Relaxed structures from a DFT study of Pb on Hf's site in HfZrO4 (P21)

They can include metastable forms and reference structures, such as a clean host or a free molecule. Learned potentials proposed many of the starting structures, and made any amorphous part.

A periodic cell (Hf15O64PbZr16), relaxed in r2SCAN with forces of up to 0.11 eV/Å left:
96
Lattice="-0.0046 0 10.5321 10.0993 0 5.2652 -0.0023 10.1551 5.266" pbc="T T T"
O 2.178 0.742 1.981
Zr 1.174 2.569 2.476
Zr 3.888 0.012 2.81
O 2.897 3.249 3.341
O 0.185 1.28 3.873
O 5.239 1.278 3.866
O 0.183 6.353 3.865
O 0.197 3.822 4.065
O 2.86 0.739 4.579
O 7.894 0.742 4.563
O 2.861 5.802 4.564
Hf 3.875 2.546 5.095
Hf 1.173 0.01 5.435
Hf 6.229 0.008 5.434
Hf 1.175 5.088 5.439
O 2.196 3.279 5.956
O 7.247 3.278 5.963
O 2.213 8.221 5.992
O 4.853 1.277 6.463
O 9.858 1.305 6.503
O 4.856 6.35 6.464
O 4.866 3.812 6.67
O 2.148 0.711 7.198
O 7.191 0.695 7.197
O 2.137 5.751 7.212
O 7.205 5.79 7.188
Zr 6.235 2.549 7.734
Zr 1.181 2.562 7.726
Zr 6.23 7.63 7.728
Zr 1.181 7.604 7.763
Zr 3.874 0.011 8.039
Zr 8.912 0.018 8.077
Zr 3.864 5.087 8.063
Zr 8.917 5.095 8.06
O 7.948 3.247 8.601
O 2.891 3.257 8.613
O 2.892 8.33 8.616
O 7.939 8.316 8.604
O 0.122 1.314 9.066
O 5.236 1.282 9.127
O 0.172 6.349 9.139
O 5.23 6.357 9.128
O 0.191 3.824 9.332
O 5.249 3.825 9.33
O 0.193 8.894 9.337
O 5.25 8.896 9.326
O 7.893 0.747 9.832
O 2.93 0.756 9.816
O 2.846 5.826 9.835
O 7.897 5.813 9.832
Hf 8.926 2.55 10.362
Hf 3.885 2.569 10.368
Hf 3.877 7.624 10.361
Hf 8.907 7.604 10.369
Hf 6.208 0.015 10.693
Hf 1.168 5.084 10.7
Hf 6.219 5.088 10.703
O 2.195 3.281 11.23
O 7.245 3.286 11.229
O 7.235 8.349 11.224
O 2.201 8.36 11.238
O 4.856 1.29 11.734
O 9.897 1.275 11.714
O 9.892 6.34 11.736
O 4.847 6.355 11.733
O 4.863 3.82 11.93
O 9.911 3.811 11.93
O 4.863 8.886 11.926
O 9.886 8.854 11.954
O 7.188 0.716 12.449
O 2.148 5.785 12.457
O 7.202 5.791 12.453
Zr 6.225 2.558 12.998
Zr 1.18 7.629 12.993
Zr 6.233 7.63 12.997
Zr 8.894 0.016 13.303
Zr 3.859 5.087 13.33
Zr 8.91 5.088 13.328
O 7.931 3.258 13.872
O 2.882 8.335 13.884
O 7.942 8.322 13.874
O 5.233 6.349 14.391
O 5.241 3.816 14.596
O 0.156 8.88 14.565
O 5.251 8.895 14.581
O 7.893 5.821 15.099
Hf 8.917 2.549 15.617
Hf 3.894 7.605 15.612
Hf 8.918 7.626 15.631
Hf 6.222 5.075 15.967
Pb 1.205 10.128 15.96
O 7.243 8.369 16.497
O 9.899 6.36 16.997
O 9.911 3.827 17.196
O 4.855 8.898 17.188
O 9.911 8.893 17.194

A periodic cell (Hf15O64PbZr16, charge -2), relaxed in r2SCAN with forces of up to 0.15 eV/Å left:
96
Lattice="-0.0046 0 10.5321 10.0993 0 5.2652 -0.0023 10.1551 5.266" pbc="T T T"
O 2.256 0.856 2.096
Zr 1.171 2.567 2.475
Zr 3.89 0.032 2.825
O 2.896 3.28 3.372
O 0.237 1.276 3.902
O 5.257 1.298 3.877
O 0.206 6.309 3.88
O 0.193 3.807 4.081
O 7.889 0.731 4.58
O 2.883 5.776 4.579
O 2.914 0.729 4.656
Hf 3.884 2.556 5.102
Hf 1.187 0.015 5.43
Hf 1.184 5.076 5.444
O 2.192 3.25 5.952
O 7.258 3.284 5.952
O 2.235 8.009 6.056
O 4.865 1.293 6.481
O 4.845 6.342 6.466
O 9.729 1.403 6.636
O 4.87 3.817 6.669
O 2.139 0.694 7.234
O 7.172 0.652 7.204
O 7.199 5.778 7.199
O 2.095 5.647 7.259
Zr 1.187 2.561 7.732
Zr 6.264 2.558 7.72
Zr 1.161 7.591 7.742
Zr 6.197 7.637 7.726
Zr 8.947 0.024 8.061
Zr 3.918 0.054 8.065
Zr 3.862 5.089 8.072
Zr 8.925 5.09 8.068
O 7.965 3.241 8.602
O 2.91 3.269 8.608
O 7.832 8.329 8.633
O 2.869 8.354 8.639
O 0.001 1.388 8.971
O 5.407 1.316 9.137
O 5.227 6.373 9.14
O 0.163 6.353 9.158
O 0.209 3.836 9.346
O 5.27 3.854 9.323
O 0.199 8.899 9.327
O 5.232 8.903 9.332
O 7.948 0.719 9.849
O 3.139 0.857 9.753
O 2.851 5.839 9.844
O 7.9 5.808 9.834
Hf 8.943 2.534 10.373
Hf 3.919 2.591 10.363
Hf 3.868 7.641 10.365
Hf 8.916 7.606 10.367
Hf 6.224 0.032 10.682
Hf 1.166 5.105 10.714
Hf 6.225 5.105 10.712
Hf 6.229 10.153 10.707
O 2.223 3.311 11.232
O 7.257 3.293 11.224
O 7.214 8.327 11.218
O 2.189 8.348 11.251
O 4.892 1.312 11.739
O 9.921 1.267 11.694
O 9.883 6.295 11.729
O 4.843 6.359 11.736
O 9.903 3.79 11.942
O 4.853 8.884 11.919
O 4.896 3.84 11.952
O 9.794 8.761 12.01
O 7.201 0.731 12.444
O 2.15 5.794 12.47
O 7.208 5.797 12.46
Zr 6.238 2.567 13.003
Zr 1.153 7.649 12.996
Zr 6.231 7.644 12.993
Zr 3.854 5.085 13.336
Zr 8.916 5.084 13.341
O 7.916 3.295 13.887
O 7.907 8.318 13.905
O 2.856 8.37 13.922
O 5.238 6.356 14.392
O 0.042 8.769 14.424
O 5.25 3.825 14.602
O 5.254 8.914 14.573
O 7.894 5.826 15.113
Hf 8.937 2.528 15.628
Hf 3.891 7.601 15.606
Hf 8.914 7.649 15.62
Pb 1.255 10.131 15.9
Hf 6.226 5.081 15.968
O 7.23 8.367 16.506
O 9.888 6.386 17.014
O 9.89 8.907 17.138
O 9.937 3.878 17.191
O 4.837 8.913 17.177
Zr 8.89 10.147 18.557

A periodic cell (Hf15O64PbZr16, charge -1, atomic moments summing to 0.9 μB), relaxed in r2SCAN with forces of up to 0.21 eV/Å left:
96
Lattice="-0.0046 0 10.5321 10.0993 0 5.2652 -0.0023 10.1551 5.266" pbc="T T T"
O 2.22 0.798 2.052
Zr 1.171 2.571 2.477
Zr 3.893 0.025 2.822
O 2.9 3.261 3.357
O 0.215 1.282 3.895
O 5.251 1.291 3.878
O 0.196 6.333 3.877
O 0.196 3.819 4.074
O 2.892 0.734 4.623
O 7.894 0.737 4.575
O 2.876 5.786 4.577
Hf 3.881 2.554 5.102
Hf 1.181 0.016 5.435
Hf 6.231 0.007 5.439
Hf 1.179 5.088 5.444
O 2.192 3.264 5.953
O 7.253 3.281 5.958
O 2.219 8.099 6.022
O 4.859 1.287 6.476
O 4.849 6.347 6.469
O 9.787 1.359 6.583
O 4.869 3.816 6.67
O 2.145 0.699 7.222
O 7.179 0.673 7.205
O 2.114 5.694 7.242
O 7.2 5.782 7.198
Zr 1.184 2.565 7.731
Zr 6.252 2.555 7.729
Zr 6.214 7.635 7.728
Zr 1.173 7.601 7.758
Zr 3.901 0.032 8.05
Zr 8.933 0.026 8.072
Zr 3.866 5.088 8.072
Zr 8.922 5.096 8.067
O 7.96 3.242 8.603
O 2.907 3.255 8.611
O 2.883 8.343 8.63
O 7.89 8.318 8.618
O 0.062 1.356 9.02
O 5.32 1.302 9.134
O 5.23 6.367 9.138
O 0.169 6.354 9.155
O 0.204 3.834 9.34
O 5.262 3.841 9.328
O 0.198 8.901 9.336
O 5.245 8.9 9.331
O 7.922 0.734 9.846
O 3.061 0.798 9.795
O 2.852 5.832 9.843
O 7.901 5.81 9.837
Hf 8.936 2.545 10.372
Hf 3.905 2.585 10.372
Hf 3.874 7.633 10.366
Hf 8.915 7.607 10.372
Hf 6.215 0.026 10.689
Hf 1.167 5.098 10.711
Hf 6.223 5.1 10.711
O 2.21 3.296 11.232
O 7.251 3.29 11.228
O 7.225 8.338 11.221
O 2.193 8.353 11.245
O 4.878 1.305 11.743
O 9.912 1.275 11.708
O 9.886 6.32 11.739
O 4.846 6.359 11.737
O 4.881 3.833 11.943
O 9.907 3.804 11.936
O 4.859 8.887 11.922
O 9.839 8.809 11.988
O 7.197 0.725 12.448
O 2.149 5.79 12.468
O 7.204 5.792 12.461
Zr 6.234 2.564 13.003
Zr 1.168 7.642 12.996
Zr 6.234 7.638 12.997
Zr 8.895 0.008 13.301
Zr 3.857 5.088 13.336
Zr 8.914 5.088 13.339
O 7.926 3.277 13.882
O 7.928 8.317 13.891
O 2.871 8.353 13.905
O 5.237 6.355 14.394
O 0.098 8.823 14.489
O 5.248 3.823 14.601
O 5.259 8.906 14.575
O 7.895 5.825 15.11
Hf 8.934 2.539 15.625
Hf 3.898 7.605 15.609
Hf 8.916 7.642 15.629
Pb 1.235 10.127 15.937
Hf 6.226 5.08 15.969
O 7.233 8.367 16.502
O 9.893 6.376 17.01
O 9.926 3.858 17.194
O 4.843 8.908 17.182
O 9.899 8.903 17.167

A periodic cell (Hf15O64PbZr16, charge +1, atomic moments summing to 0.9 μB), relaxed in r2SCAN with forces of up to 0.28 eV/Å left:
96
Lattice="-0.0046 0 10.5321 10.0993 0 5.2652 -0.0023 10.1551 5.266" pbc="T T T"
O 2.469 0.938 1.773
Zr 1.128 2.648 2.464
O 2.873 3.29 3.355
O 0.23 1.264 3.83
O 0.185 6.298 3.849
O 5.308 1.272 3.881
O 0.187 3.806 4.049
O 2.848 0.764 4.471
O 2.847 5.824 4.544
O 7.948 0.708 4.586
Hf 3.879 2.551 5.074
Hf 1.18 0.014 5.409
Hf 1.171 5.085 5.425
O 7.235 3.244 5.969
O 2.213 3.272 5.958
O 2.197 8.113 6.025
O 4.854 1.244 6.415
O 4.832 6.319 6.447
O 9.856 1.342 6.559
O 4.862 3.775 6.673
O 7.146 0.659 7.222
O 2.114 5.682 7.231
O 7.194 5.778 7.166
O 2.173 0.727 7.26
Zr 6.22 2.515 7.738
Zr 1.184 2.587 7.712
Zr 1.185 7.585 7.75
Zr 6.22 7.59 7.702
Zr 3.855 5.048 8.05
Zr 8.9 5.088 8.043
Zr 8.923 0.023 8.066
Zr 4.026 10.136 8.126
O 7.944 3.231 8.577
O 7.847 8.315 8.6
O 2.881 8.382 8.619
O 2.89 3.198 8.692
O 0.063 1.342 8.977
O 4.974 1.255 9.147
O 5.21 6.342 9.11
O 0.157 6.355 9.136
O 0.21 3.829 9.33
O 5.295 3.819 9.323
O 0.199 8.905 9.323
O 5.253 8.879 9.33
O 7.848 0.79 9.796
O 2.835 5.843 9.809
O 7.885 5.797 9.802
Hf 8.861 7.546 10.349
Hf 3.867 7.598 10.338
Hf 8.919 2.554 10.352
Hf 3.941 2.689 10.47
Hf 6.209 0.01 10.681
Hf 1.155 5.114 10.688
Hf 6.224 5.11 10.7
Hf 6.279 10.146 10.688
O 2.917 0.858 10.87
O 7.268 3.316 11.235
O 7.221 8.316 11.218
O 2.219 3.401 11.287
O 2.25 8.416 11.269
O 9.927 1.269 11.656
O 9.89 6.315 11.72
O 4.848 6.36 11.723
O 5.014 1.36 11.759
O 9.905 3.803 11.912
O 4.889 3.861 11.937
O 4.886 8.857 11.902
O 9.82 8.802 11.972
O 7.228 0.728 12.435
O 7.216 5.793 12.442
O 2.161 5.853 12.436
Zr 6.265 2.582 13.001
Zr 1.156 7.626 12.969
Zr 6.259 7.605 13.009
Zr 3.919 10.079 13.173
Zr 3.835 5.101 13.331
Zr 8.924 5.083 13.322
O 7.95 3.274 13.894
O 7.932 8.34 13.885
O 2.806 8.463 13.964
O 5.215 6.347 14.381
O 0.018 8.741 14.425
O 5.236 3.811 14.585
O 5.243 8.893 14.554
O 7.873 5.828 15.085
Hf 8.928 2.539 15.611
Hf 3.879 7.597 15.613
Hf 8.907 7.632 15.611
Pb 1.012 9.995 15.819
Hf 6.22 5.055 15.957
O 7.24 8.388 16.489
O 9.885 6.376 16.994
O 9.916 8.898 17.133
O 9.906 3.86 17.174
O 4.855 8.899 17.172
Zr 8.88 10.146 18.509

A periodic cell (Hf15O64PbZr16, charge +2), relaxed in r2SCAN with forces of up to 0.25 eV/Å left:
96
Lattice="-0.0046 0 10.5321 10.0993 0 5.2652 -0.0023 10.1551 5.266" pbc="T T T"
O 2.087 0.655 1.946
Zr 1.375 2.452 2.706
O 3.006 3.305 3.379
O 0.133 1.219 3.899
O 5.215 1.276 3.89
O 0.182 6.324 3.882
O 0.232 3.786 4.083
O 7.901 0.728 4.545
O 2.744 0.875 4.48
O 2.864 5.816 4.551
Hf 3.921 2.577 5.136
Hf 6.224 0 5.441
Hf 1.187 5.118 5.456
O 7.215 3.262 5.946
O 2.217 3.311 5.982
O 2.197 8.19 5.989
O 4.855 1.262 6.469
O 4.856 6.345 6.47
O 9.793 2.031 6.651
O 4.864 3.807 6.68
O 2.166 0.729 7.176
O 7.219 0.696 7.189
O 2.13 5.787 7.222
O 7.219 5.783 7.191
Zr 6.24 2.546 7.745
Zr 1.187 2.56 7.717
Zr 6.222 7.619 7.719
Zr 1.17 7.659 7.777
Zr 3.891 0.004 8.029
Zr 3.864 5.101 8.049
Zr 8.879 5.063 8.141
Zr 3.884 10.15 8.087
O 7.937 3.251 8.638
O 7.922 8.302 8.609
O 2.879 8.353 8.642
O 2.834 3.307 8.669
O 0.124 1.272 9.106
O 5.238 1.287 9.132
O 0.202 6.345 9.137
O 5.233 6.359 9.131
O 0.159 3.811 9.317
O 5.237 3.83 9.313
O 5.236 8.907 9.321
O 0.175 8.855 9.37
O 2.959 0.773 9.793
O 2.867 5.829 9.839
O 7.904 5.816 9.833
O 7.85 0.747 9.877
Hf 8.919 2.542 10.389
Hf 3.885 2.585 10.362
Hf 3.891 7.621 10.366
Hf 8.897 7.625 10.353
Hf 1.269 4.998 10.661
Hf 6.215 5.076 10.701
Hf 1.169 10.134 10.717
O 7.217 3.267 11.211
O 7.25 8.366 11.24
O 2.196 3.241 11.313
O 2.228 8.374 11.252
O 9.884 1.234 11.737
O 4.863 6.361 11.741
O 4.803 1.281 11.755
O 9.89 6.434 11.756
O 4.854 3.829 11.912
O 9.908 3.828 11.921
O 4.873 8.882 11.915
O 9.889 9.101 11.912
O 2.187 5.764 12.438
O 7.211 5.806 12.433
O 7.155 0.689 12.473
Zr 6.172 2.544 12.969
Zr 1.217 7.554 12.994
Zr 6.234 7.621 12.987
Zr 3.909 5.121 13.338
Zr 8.932 5.136 13.302
Zr 8.812 10.105 13.473
O 7.892 3.29 13.768
O 7.96 8.275 13.911
O 2.862 8.351 13.9
O 5.255 6.362 14.406
O 0.152 8.839 14.534
O 5.285 3.825 14.594
O 5.249 8.894 14.571
O 7.908 5.771 15.09
Hf 8.766 2.559 15.405
Hf 3.902 7.597 15.615
Hf 8.936 7.527 15.676
Pb 1.283 10.063 15.853
Hf 6.229 5.08 15.973
Hf 6.169 10.152 15.98
O 7.247 8.348 16.498
O 9.908 6.125 16.999
O 9.829 3.555 17.215
O 9.914 8.78 17.204
O 4.833 8.889 17.187
Zr 8.883 10.109 18.534

A periodic cell (Hf15O64PbZr16, charge +2), relaxed in r2SCAN with forces of up to 0.27 eV/Å left:
96
Lattice="-0.0046 0 10.5321 10.0993 0 5.2652 -0.0023 10.1551 5.266" pbc="T T T"
Zr 1.068 2.742 2.548
O 2.864 3.267 3.345
O 0.203 1.31 3.821
O 5.281 1.286 3.927
O 0.186 6.387 3.893
O 0.17 3.875 4.073
O 2.798 0.734 4.365
O 7.945 0.722 4.585
O 2.841 5.908 4.582
Hf 3.87 2.547 5.095
Hf 1.169 0.031 5.433
Hf 6.257 0.034 5.47
Hf 1.176 5.138 5.463
O 2.187 3.31 5.936
O 7.214 3.267 5.965
O 2.312 8.386 6.107
O 4.833 1.273 6.473
O 9.999 1.374 6.518
O 4.875 6.34 6.462
O 4.843 3.812 6.679
O 2.239 9.638 6.952
O 2.178 0.763 7.135
O 7.22 0.738 7.195
O 2.141 5.801 7.21
O 7.202 5.789 7.178
Zr 1.179 2.607 7.686
Zr 6.255 7.588 7.726
Zr 6.21 2.573 7.758
Zr 1.161 7.657 7.819
Zr 3.869 0.011 8.036
Zr 8.916 0.026 8.066
Zr 3.853 5.112 8.081
Zr 8.897 5.157 8.087
Zr 4.033 10.043 8.163
O 2.858 3.282 8.63
O 7.936 3.276 8.603
O 7.95 8.305 8.59
O 3.002 8.135 8.657
O 0.053 1.359 8.968
O 5.197 1.284 9.157
O 5.256 6.348 9.156
O 0.203 6.37 9.166
O 0.168 3.836 9.34
O 5.239 3.821 9.334
O 0.22 8.922 9.321
O 5.295 8.896 9.332
O 2.873 0.774 9.823
O 7.89 0.757 9.826
O 2.881 5.744 9.907
O 7.897 5.824 9.854
Hf 3.855 2.589 10.377
Hf 8.885 2.569 10.362
Hf 3.89 7.577 10.41
Hf 8.904 7.622 10.374
Pb 1.035 0.123 10.485
Hf 6.197 0.043 10.697
Hf 1.153 5.081 10.702
Hf 6.212 5.082 10.707
O 7.21 3.264 11.239
O 7.229 8.36 11.226
O 2.137 3.187 11.282
O 2.229 8.389 11.259
O 9.887 1.29 11.669
O 4.741 1.264 11.801
O 4.86 6.339 11.776
O 9.918 6.402 11.77
O 4.83 3.821 11.933
O 9.89 3.847 11.924
O 4.876 8.89 11.937
O 9.872 8.909 11.865
O 7.131 0.743 12.457
O 2.125 5.758 12.481
O 7.214 5.791 12.452
Zr 6.184 2.581 13.007
Zr 1.193 7.63 12.985
Zr 6.271 7.632 12.983
Zr 8.839 0.003 13.23
Zr 3.849 5.098 13.344
Zr 8.914 5.117 13.344
O 7.885 3.296 13.895
O 7.992 8.326 13.854
O 2.877 8.365 13.944
O 5.253 6.357 14.405
O 0.147 8.883 14.504
O 5.192 3.826 14.605
O 5.304 8.903 14.561
O 7.899 5.844 15.113
Hf 8.869 2.581 15.598
Hf 4.028 7.606 15.572
Hf 8.925 7.643 15.639
Hf 6.227 5.059 15.967
O 7.279 8.42 16.507
O 9.908 6.394 17.012
O 9.854 3.889 17.203
O 4.901 8.86 17.166
O 9.935 8.917 17.169

A periodic cell (Hf15O64PbZr16, charge +2), relaxed in r2SCAN with forces of up to 0.25 eV/Å left:
96
Lattice="-0.0046 0 10.5321 10.0993 0 5.2652 -0.0023 10.1551 5.266" pbc="T T T"
O 2.428 0.901 1.774
Zr 1.144 2.651 2.482
O 2.877 3.299 3.363
O 0.211 1.268 3.837
O 0.169 6.314 3.839
O 5.308 1.272 3.882
O 0.191 3.815 4.049
O 2.834 0.771 4.454
O 2.825 5.87 4.53
O 7.972 0.705 4.581
Hf 3.885 2.555 5.078
Hf 1.182 0.012 5.423
Hf 1.169 5.096 5.421
O 7.242 3.25 5.968
O 2.225 3.3 5.972
O 2.16 8.261 5.997
O 4.869 1.248 6.41
O 4.833 6.334 6.443
O 9.933 1.295 6.514
O 4.867 3.783 6.672
O 2.193 0.746 7.226
O 7.172 0.676 7.21
O 2.144 5.756 7.198
O 7.196 5.783 7.161
Zr 6.219 2.521 7.738
Zr 1.192 2.581 7.708
Zr 6.226 7.592 7.697
Zr 1.188 7.589 7.768
Zr 3.859 5.059 8.044
Zr 8.898 5.083 8.034
Zr 8.901 0.017 8.101
Zr 4.028 10.135 8.126
O 7.944 3.225 8.581
O 7.893 8.3 8.582
O 2.888 8.371 8.61
O 2.88 3.209 8.69
O 0.181 1.263 9.056
O 4.968 1.252 9.146
O 0.16 6.344 9.127
O 5.214 6.339 9.106
O 0.203 3.809 9.325
O 5.281 3.814 9.324
O 0.198 8.896 9.341
O 5.267 8.879 9.319
O 7.84 0.788 9.808
O 2.832 5.842 9.802
O 7.882 5.783 9.801
Hf 8.847 7.525 10.35
Hf 3.875 7.595 10.336
Hf 8.919 2.558 10.355
Hf 3.929 2.68 10.458
Hf 6.197 0.004 10.683
Hf 1.162 5.099 10.685
Hf 6.217 5.098 10.698
Hf 6.287 10.15 10.683
O 2.772 0.839 10.835
O 7.26 3.303 11.236
O 7.225 8.317 11.215
O 2.22 3.394 11.296
O 2.26 8.421 11.27
O 9.913 1.268 11.69
O 9.894 6.327 11.723
O 4.849 6.357 11.724
O 4.949 1.336 11.754
O 4.88 3.85 11.931
O 9.914 3.808 11.909
O 4.899 8.858 11.894
O 9.826 8.828 11.967
O 7.202 0.709 12.444
O 7.215 5.785 12.439
O 2.166 5.854 12.428
Zr 6.258 2.573 12.993
Zr 1.172 7.614 12.975
Zr 6.26 7.598 13.007
Zr 3.927 10.081 13.157
Zr 3.844 5.106 13.331
Zr 8.922 5.074 13.317
O 7.967 3.231 13.881
O 7.944 8.335 13.88
O 2.793 8.501 13.969
O 5.207 6.355 14.386
O 0.054 8.776 14.496
O 5.241 3.813 14.581
O 5.24 8.888 14.551
O 7.875 5.818 15.078
Hf 8.922 2.548 15.616
Hf 3.87 7.62 15.614
Hf 8.908 7.614 15.621
Pb 0.945 9.987 15.871
Hf 6.215 5.064 15.956
O 7.242 8.385 16.483
O 9.894 6.358 16.986
O 9.899 3.829 17.177
O 4.849 8.894 17.166
O 9.929 8.886 17.169
Zr 8.875 10.144 18.518

A periodic cell (Hf31O128PbZr32), relaxed in r2SCAN:
192
Lattice="10.1016 -10.1551 -0.0009 -10.1016 -10.1551 0.0009 -10.097 0 -10.5312" pbc="T T T"
Hf -13.971 -15.234 -10.361
Hf -8.925 -15.221 -10.362
Pb -18.989 -10.183 -10.364
Hf -13.977 -10.146 -10.364
Hf -8.925 -10.149 -10.361
Hf -3.876 -10.149 -10.362
Hf -13.978 -5.066 -10.356
Hf -8.92 -5.073 -10.359
O -7.896 -17.025 -9.831
O -2.86 -11.96 -9.834
O -12.949 -11.95 -9.832
O -7.898 -11.95 -9.832
O -12.947 -6.869 -9.832
O -7.898 -6.879 -9.836
O -2.849 -6.874 -9.831
O -7.878 -1.932 -9.803
O -5.247 -13.951 -9.33
O -10.294 -13.949 -9.331
O -15.332 -8.867 -9.329
O -10.294 -8.879 -9.334
O -5.245 -8.878 -9.333
O -0.236 -8.848 -9.293
O -10.302 -3.819 -9.326
O -5.238 -3.807 -9.332
O -10.281 -16.48 -9.129
O -5.227 -16.487 -9.127
O -0.208 -11.46 -9.104
O -15.333 -11.416 -9.133
O -10.28 -11.416 -9.128
O -5.234 -11.416 -9.127
O -10.279 -6.348 -9.129
O -5.228 -6.344 -9.127
O -12.991 -14.523 -8.608
O -7.943 -14.522 -8.606
O -2.893 -14.521 -8.607
O -2.902 -9.457 -8.6
O -12.991 -9.447 -8.609
O -7.942 -9.448 -8.608
O -7.953 -4.407 -8.586
O -7.915 -19.566 -8.549
Zr -8.924 -17.737 -8.056
Zr -13.963 -12.684 -8.066
Zr -8.915 -12.679 -8.064
Zr -3.869 -12.679 -8.062
Zr -13.964 -7.604 -8.066
Zr -8.913 -7.604 -8.066
Zr -3.862 -7.609 -8.063
Zr -8.912 -2.556 -8.035
Zr -11.283 -15.214 -7.731
Zr -6.234 -15.216 -7.729
Zr -16.309 -10.146 -7.718
Zr -11.282 -10.142 -7.735
Zr -6.232 -10.142 -7.733
Zr -1.185 -10.139 -7.719
Zr -11.285 -5.073 -7.736
Zr -6.227 -5.073 -7.73
O -7.207 -17.052 -7.182
O -12.254 -11.987 -7.19
O -7.204 -11.984 -7.188
O -2.159 -11.985 -7.185
O -12.254 -6.91 -7.193
O -7.199 -6.915 -7.19
O -2.152 -6.906 -7.189
O -7.204 -1.826 -7.18
O -9.917 -13.954 -6.668
O -4.868 -13.956 -6.668
O -14.961 -8.878 -6.663
O -9.917 -8.881 -6.677
O -4.866 -8.88 -6.669
O 0.187 -8.873 -6.656
O -9.924 -3.813 -6.659
O -4.866 -3.802 -6.669
O -9.905 -16.489 -6.463
O -4.851 -16.494 -6.467
O -14.948 -11.418 -6.464
O -9.902 -11.416 -6.466
O -4.852 -11.416 -6.466
O 0.197 -11.42 -6.457
O -9.902 -6.342 -6.466
O -4.85 -6.34 -6.463
O -7.251 -14.485 -5.964
O -2.201 -14.491 -5.968
O -12.302 -9.414 -5.967
O -7.249 -9.412 -5.964
O -2.2 -9.406 -5.962
O 2.86 -9.413 -5.955
O -7.253 -4.331 -5.965
O -2.2 -4.331 -5.964
Hf -6.224 -17.764 -5.434
Hf -11.272 -12.686 -5.435
Hf -6.22 -12.689 -5.438
Hf -1.172 -12.69 -5.433
Hf -11.273 -7.611 -5.44
Hf -6.221 -7.611 -5.437
Hf -1.169 -7.608 -5.432
Hf -6.222 -2.534 -5.433
Hf -8.926 -15.225 -5.094
Hf -3.875 -15.229 -5.098
Hf -13.979 -10.146 -5.094
Hf -8.927 -10.149 -5.098
Hf -3.875 -10.149 -5.098
Hf 1.176 -10.148 -5.094
Hf -8.928 -5.073 -5.093
Hf -3.875 -5.071 -5.093
O -2.849 -17.029 -4.568
O 2.204 -11.95 -4.564
O -7.892 -11.948 -4.563
O -2.845 -11.948 -4.566
O -7.897 -6.87 -4.572
O -2.846 -6.87 -4.564
O 2.202 -6.871 -4.564
O -2.844 -1.788 -4.562
O -5.244 -13.957 -4.067
O -0.194 -13.953 -4.063
O -10.296 -8.878 -4.088
O -5.243 -8.879 -4.069
O -0.196 -8.875 -4.062
O 4.851 -8.875 -4.066
O -5.244 -3.799 -4.065
O -0.192 -3.8 -4.068
O -5.232 -16.495 -3.865
O -0.183 -16.493 -3.864
O -10.282 -11.418 -3.867
O -5.225 -11.424 -3.869
O -0.18 -11.415 -3.86
O 4.871 -11.416 -3.864
O -5.231 -6.34 -3.861
O -0.179 -6.338 -3.861
O -2.905 -19.591 -3.347
O -7.943 -14.523 -3.343
O -2.89 -14.522 -3.346
O 2.156 -14.522 -3.342
O -7.944 -9.447 -3.337
O -2.893 -9.446 -3.343
O 2.154 -9.447 -3.34
O -2.891 -4.368 -3.34
Zr -3.873 -17.753 -2.798
Zr -8.912 -12.684 -2.805
Zr -3.858 -12.684 -2.802
Zr 1.184 -12.678 -2.798
Zr -8.915 -7.596 -2.804
Zr -3.864 -7.602 -2.797
Zr 1.183 -7.605 -2.796
Zr -3.867 -2.526 -2.798
Zr -6.234 -15.227 -2.47
Zr -1.18 -15.215 -2.466
Zr -11.304 -10.137 -2.488
Zr -6.22 -10.149 -2.489
Zr -1.182 -10.141 -2.466
Zr 3.867 -10.141 -2.468
Zr -6.235 -5.061 -2.467
Zr -1.179 -5.065 -2.467
O -2.168 -17.047 -1.924
O -7.212 -11.976 -1.913
O -2.151 -11.986 -1.926
O 2.895 -11.983 -1.923
O -7.207 -6.895 -1.919
O -2.152 -6.908 -1.924
O 2.898 -6.914 -1.929
O -2.158 -1.836 -1.921
O -9.98 -8.837 -1.468
O -4.862 -13.964 -1.409
O 0.182 -13.95 -1.402
O -4.863 -8.874 -1.405
O 0.182 -8.878 -1.402
O 5.23 -8.878 -1.406
O -4.869 -3.798 -1.401
O 0.183 -3.801 -1.402
O -4.857 -16.496 -1.199
O 0.196 -16.482 -1.199
O -9.94 -11.432 -1.231
O -4.84 -11.418 -1.213
O 0.197 -11.413 -1.198
O 5.246 -11.414 -1.201
O -4.848 -6.33 -1.199
O 0.199 -6.338 -1.198
O -2.201 -14.486 -0.698
O 2.851 -14.485 -0.699
O -7.167 -9.394 -0.718
O -2.201 -9.411 -0.699
O 2.849 -9.413 -0.7
O 7.889 -9.409 -0.702
O 2.862 -4.356 -0.704
O -2.203 -4.34 -0.698
Hf -1.18 -17.759 -0.178
Hf -6.198 -12.709 -0.185
Hf -1.172 -12.684 -0.169
Hf 3.877 -12.685 -0.17
Hf -6.21 -7.583 -0.161
Hf -1.172 -7.61 -0.169
Hf 3.876 -7.613 -0.171
Hf -1.193 -2.552 -0.158
